At the r2SCAN meta-GGA level, TaVMo6 (space group P4/mmm) shows a lattice constant a of 4.448 Å and a lattice constant c of 6.299 Å.

At the HSE06 hybrid DFT level, a (010) slab of Sc2V2O7 (space group C2/m) (t_film = 13.3 Å) shows a largest spin moment on one atom of 0.826 μB.

According to DFT (PBEsol), a (10-10)-oriented slab of Sc3NiAl3Si2 (approximately 11 Å thick, indexed in the unit cell of the ordered structure) has a lattice constant a of 3.925 Å, a lattice constant b of 6.539 Å, a mean distance to the nearest neighbour of 2.564 Å and a height between the outermost atoms of 10.08 Å.

According to DFT (PBEsol), a neutral Mn monovacancy in Mn3WO6 (space group R-3) (40-site supercell, all Δμ = 0 relative to the elemental phases) (remark: not the ground state) has a defect formation energy of 0.1 eV.

According to WC, Ag2Al2S3Te (space group C2) has a calculated widest gap near the Fermi level of 1.452 eV and a calculated gap between filled and empty levels of 1.452 eV.

According to DFT-LDA, Sc3Hf (space group Pmmn) has a volume of 22 Å³/atom.

At the PBEsol+DMFT level, a (100) slab of SrMnNiAs2 (space group I-4m2) (t_film = 6.0 Å) shows a calculated band gap of 0.0 eV.

At the DFT (PBEsol) level, Y3Cu2Al (space group P4/mmm) shows an elastic constant C33 of 107.4 GPa, an elastic constant C44 of 42.41 GPa, a Poisson's ratio (Hill average) of 0.291, a longitudinal speed of sound in a polycrystal of 4.675 km/s, a transverse speed of sound in a polycrystal of 2.538 km/s and an elastic Debye temperature of 305.6 K.